First-principles data

rhombohedral Mg2Pt3Ga (R-3m, No. 166)
functional: r2SCAN
mean atoms-in-molecules (AIM) charge on Mg: 1.63 e
mean atoms-in-molecules (AIM) charge on Pt: -1.29 e
mean atoms-in-molecules (AIM) charge on Ga: 0.62 e

orthorhombic Ba3NbAs3O (Pnma, No. 62)
functional: r²SCAN+rVV10
mean atoms-in-molecules (AIM) charge on Ba: 1.40 e
mean atoms-in-molecules (AIM) charge on Nb: 1.64 e
mean atoms-in-molecules (AIM) charge on As: -1.52 e
mean atoms-in-molecules (AIM) charge on O: -1.28 e

monoclinic YIn4Cl7 (C2/m, No. 12)
functional: r²SCAN+rVV10
mean atoms-in-molecules (AIM) charge on Y: 2.17 e
mean atoms-in-molecules (AIM) charge on In: 0.78 e
mean atoms-in-molecules (AIM) charge on Cl: -0.76 e

Y2PdPt3Ga4 (P-4m2)
functional: r2SCAN
mean atoms-in-molecules (AIM) charge on Y: 1.85 e
mean atoms-in-molecules (AIM) charge on Pd: -0.60 e
mean atoms-in-molecules (AIM) charge on Pt: -1.54 e
mean atoms-in-molecules (AIM) charge on Ga: 0.38 e

YZr5 (Cm)
functional: r2SCAN
mean atoms-in-molecules (AIM) charge on Y: 0.98 e
mean atoms-in-molecules (AIM) charge on Zr: -0.20 e

monoclinic C17H16O4S (Cc, No. 9)
functional: r²SCAN+rVV10
mean atoms-in-molecules (AIM) charge on C: 0.17 e
mean atoms-in-molecules (AIM) charge on H: 0.10 e
mean atoms-in-molecules (AIM) charge on O: -1.18 e
mean atoms-in-molecules (AIM) charge on S: 0.10 e

hexagonal Gd3AlVS7 (P63, No. 173)
functional: r2SCAN
mean atoms-in-molecules (AIM) charge on Gd: 1.95 e
mean atoms-in-molecules (AIM) charge on Al: 2.36 e
mean atoms-in-molecules (AIM) charge on V: 1.28 e
mean atoms-in-molecules (AIM) charge on S: -1.36 e

C20H8Cl2N4O4 (P21/c)
functional: r²SCAN+rVV10
mean atoms-in-molecules (AIM) charge on C: 0.46 e
mean atoms-in-molecules (AIM) charge on H: 0.13 e
mean atoms-in-molecules (AIM) charge on O: -1.19 e
mean atoms-in-molecules (AIM) charge on N: -1.28 e
mean atoms-in-molecules (AIM) charge on Cl: -0.23 e

orthorhombic ScRh2Ga3 (Cmcm, No. 63)
functional: r2SCAN
mean atoms-in-molecules (AIM) charge on Sc: 1.59 e
mean atoms-in-molecules (AIM) charge on Rh: -1.02 e
mean atoms-in-molecules (AIM) charge on Ga: 0.15 e

CrFeIr2 (Pmmm)
functional: r2SCAN
mean atoms-in-molecules (AIM) charge on Cr: 1.01 e
mean atoms-in-molecules (AIM) charge on Fe: 0.68 e
mean atoms-in-molecules (AIM) charge on Ir: -0.84 e

tetragonal Mg6CoVO8 (P4/mmm, No. 123)
functional: r²SCAN+U
mean atoms-in-molecules (AIM) charge on Mg: 1.75 e
mean atoms-in-molecules (AIM) charge on Co: 1.31 e
mean atoms-in-molecules (AIM) charge on V: 1.46 e
mean atoms-in-molecules (AIM) charge on O: -1.66 e

monoclinic ZnMoF5 (P21/c, No. 14)
functional: r²SCAN+U
mean atoms-in-molecules (AIM) charge on Zn: 1.54 e
mean atoms-in-molecules (AIM) charge on Mo: 2.21 e
mean atoms-in-molecules (AIM) charge on F: -0.75 e